formula  symmetry  case  functional  formation energy of a 5 nm particle, from slabs that a learned potential relaxed and DFT didn't [eV per atom]
CsY2Zr3N6  P-3m1  face: (0 1 4)  r2SCAN+rVV10, with faces that a learned potential relaxed and DFT didn't  -1.672
lanthanum niobium oxide (LaNb3O6)  P63/mcm  -  r2SCAN, with faces that a learned potential relaxed and DFT didn't  -2.777
sodium copper indium sulfide (NaCuIn2S4)  I-42m  face: (0 0 1)  PBEsol, with faces that a learned potential relaxed and DFT didn't  -0.548
nickel telluride (Ni7Te)  I4/m  -  r2SCAN, with faces that a learned potential relaxed and DFT didn't  0.174